First-principles data

orthorhombic MoN<sub>4</sub>Zn<sub>3</sub> [Pmn2<sub>1</sub>] (-3% isotropic strain within the (001) plane) was studied in GGA-PBEsol, where its E(ε) − E(0) equals 19.49 meV per atom and its average in-plane normal stress (+ tensile, − compressive) equals -8.903 GPa. orthorhombic gallium tantalate (GaTaO<sub>4</sub>) [Cmmm] ([010] axis strained uniaxially by +2%) was studied in r2SCAN meta-GGA, where its E(ε) − E(0) equals 3.042 meV per atom and its uniaxial stress (tension positive) equals 4.500 GPa. tetragonal MgSSe<sub>4</sub>Zn<sub>4</sub> [I-4m2] (uniaxially strained by +2% along [001], zero transverse strain) was studied in optB88-vdW, where its E(ε) − E(0) equals 2.272 meV per atom and its uniaxial stress (tension positive) equals 1.538 GPa. Within rSCAN, tetragonal Al<sub>3</sub>GaN<sub>4</sub> [P-4m2] (-1.2% isotropic strain within the (001) plane) is found to have an E(ε) − E(0) of 2.647 meV per atom and an average in-plane normal stress (+ tensile, − compressive) of -3.594 GPa. Within r2SCAN meta-GGA, Al3As2Sb [Imm2] (+3% biaxial strain in the (010) plane) is found to have an E(ε) − E(0) of 19.55 meV per atom and an average in-plane normal stress (+ tensile, − compressive) of 4.052 GPa. Within GGA-PBEsol, wurtzite ZnO [P63mc] (+3% shear strain between [1-100] and [11-20]) is found to have an E(ε) − E(0) of 1.299 meV per atom and a tangential stress of 1.180 GPa. Within GGA-PBEsol, SrTiO3 [R-3] (-1.5% biaxial strain in the (10-10) plane) is found to have an E(ε) − E(0) of 3.798 meV per atom and an average in-plane normal stress (+ tensile, − compressive) of -3.154 GPa. B1 indium nitride ([111] axis strained uniaxially by +0.5%) was studied in r2SCAN meta-GGA, where its E(ε) − E(0) equals 0.321 meV per atom and its uniaxial stress (tension positive) equals 1.630 GPa. tetragonal Al<sub>5</sub>As<sub>4</sub>Sb [I-4m2] ([001] axis strained uniaxially by +1%) was studied in PET-OMat-S+D3(BJ) (machine-learned potential), where its E(ε) − E(0) equals 0.476 meV per atom and its uniaxial stress (tension positive) equals 0.655 GPa. monoclinic S<sub>2</sub>Sb [C2/m] (+1% isotropic strain within the (001) plane) was studied in PET-MAD-S 1.6+D3(BJ) (machine-learned potential), where its E(ε) − E(0) equals 1.237 meV per atom and its average in-plane normal stress (+ tensile, − compressive) equals 0.842 GPa. tetragonal Hg<sub>4</sub>S<sub>5</sub>Zn [I-4m2] ([100] axis strained uniaxially by +1%) was studied in r2SCAN meta-GGA, where its E(ε) − E(0) equals 0.377 meV per atom and its uniaxial stress (tension positive) equals 0.492 GPa. rhombohedral As<sub>2</sub>Ga<sub>3</sub>InSb<sub>2</sub> [R3m] (+3% isotropic strain within the (11-20) plane) was studied in PET-OMat-S (machine-learned potential), where its E(ε) − E(0) equals 14.34 meV per atom and its average in-plane normal stress (+ tensile, − compressive) equals 2.603 GPa. Within SOGGA, rhombohedral Ga<sub>3</sub>InP<sub>2</sub>Sb<sub>2</sub> [R3m] (+1.5% shear deformation between [11-20] and [1-100]) is found to have an E(ε) − E(0) of 0.607 meV per atom and a tangential stress of 0.517 GPa. zinc-blende BeSe [F-43m] (+3% biaxial strain in the (001) plane, other dimensions held) was studied in GFN1-xTB (tight binding), where its E(ε) − E(0) equals 18.62 meV per atom and its average in-plane normal stress (+ tensile, − compressive) equals 5.487 GPa. scheelite lutetium orthovanadate (-2.4% isotropic strain within the (110) plane) was studied in r2SCAN meta-GGA, where its E(ε) − E(0) equals 9.699 meV per atom and its average in-plane normal stress (+ tensile, − compressive) equals -5.570 GPa. Within r2SCAN+D3(BJ)-ATM, delafossite CuO<sub>2</sub>Sc [R-3m] ([1-100] axis strained uniaxially by -2.4%) is found to have an E(ε) − E(0) of 4.361 meV per atom and a uniaxial stress (tension positive) of -4.604 GPa. chalcopyrite copper aluminum ditelluride (+1.5% isotropic strain within the (100) plane) was studied in MACE-MPA-0+D3(BJ) (machine-learned potential), where its E(ε) − E(0) equals 2.371 meV per atom and its average in-plane normal stress (+ tensile, − compressive) equals 0.920 GPa. Within PET-OMat-S (machine-learned potential), zinc-blende cadmium telluride [F-43m] ([110] axis strained uniaxially by +3%) is found to have an E(ε) − E(0) of 3.708 meV per atom and a uniaxial stress (tension positive) of 1.121 GPa. trigonal barium disilicide [P-3m1] (uniaxially strained by +2.4% along [0001], zero transverse strain) was studied in GGA-PBEsol (remark: doubtful), where its E(ε) − E(0) equals 3.309 meV per atom. Within CHGNet 0.3.0 (machine-learned potential), cubic F<sub>6</sub>FeTa [Fm-3m] (uniaxially strained by +2% along [001], zero transverse strain) is found to have an E(ε) − E(0) of 2.542 meV per atom and a uniaxial stress (tension positive) of 2.268 GPa. Within r2SCAN meta-GGA, Lu2Si2O7 [C2/m] (+1.5% biaxial strain in the (100) plane) is found to have an E(ε) − E(0) of 3.963 meV per atom and an average in-plane normal stress (+ tensile, − compressive) of 3.371 GPa. Within GGA-PBEsol, RhAl3S6 [R-3] (+1.6% uniaxial strain along [0001]) is found to have an E(ε) − E(0) of 1.336 meV per atom and a uniaxial stress (tension positive) of 1.588 GPa. tetragonal Ba<sub>2</sub>HfS<sub>2</sub>Se<sub>2</sub> [I4/mmm] (-1.2% isotropic strain within the (001) plane) was studied in PET-OMat-S (machine-learned potential), where its E(ε) − E(0) equals 3.498 meV per atom and its average in-plane normal stress (+ tensile, − compressive) equals -1.643 GPa. rhombohedral MgTe<sub>2</sub>Zn [R3m] (under biaxial strain of +1.5% in the (0001) plane, other dimensions fixed) was studied in r2SCAN meta-GGA, where its E(ε) − E(0) equals 4.116 meV per atom and its average in-plane normal stress (+ tensile, − compressive) equals 1.411 GPa. Within r2SCAN meta-GGA, cubic Ca<sub>3</sub>O<sub>4</sub>Sr [Pm-3m] (+3% isotropic strain within the (001) plane) is found to have an E(ε) − E(0) of 17.73 meV per atom and an average in-plane normal stress (+ tensile, − compressive) of 5.953 GPa. Within Stillinger-Weber (force field), cubic zinc selenide ([001] axis strained uniaxially by -1.5%) is found to have an E(ε) − E(0) of 0.970 meV per atom and a uniaxial stress (tension positive) of -0.903 GPa. inverse perovskite OPbSr<sub>3</sub> (+1% isotropic strain within the (110) plane) was studied in r2SCAN+rVV10, where its E(ε) − E(0) equals 1.871 meV per atom and its average in-plane normal stress (+ tensile, − compressive) equals 1.099 GPa. Bi3SbS4Br4 [P1] (+2.4% biaxial strain in the (100) plane) was studied in rVV10, where its E(ε) − E(0) equals 4.693 meV per atom and its average in-plane normal stress (+ tensile, − compressive) equals 1.045 GPa. Within SG4, zinc-blende gallium arsenide ([111] axis strained uniaxially by +2.4%) is found to have an E(ε) − E(0) of 4.952 meV per atom and a uniaxial stress (tension positive) of 3.030 GPa. Within DFT-LDA, tetragonal AsGaIn<sub>2</sub>P<sub>2</sub> [I-4m2] (-1.5% isotropic strain within the (001) plane) is found to have an E(ε) − E(0) of 3.449 meV per atom and an average in-plane normal stress (+ tensile, − compressive) of -1.562 GPa. Within PET-OMat-S (machine-learned potential), FeSi-type GeRu ([111] axis strained uniaxially by +2%) is found to have an E(ε) − E(0) of 4.288 meV per atom and a uniaxial stress (tension positive) of 4.570 GPa. rhombohedral FrLuSe<sub>2</sub> [R-3m] (+1.6% isotropic strain within the (10-10) plane) was studied in SCAN+rVV10, where its E(ε) − E(0) equals 3.900 meV per atom and its average in-plane normal stress (+ tensile, − compressive) equals 1.312 GPa.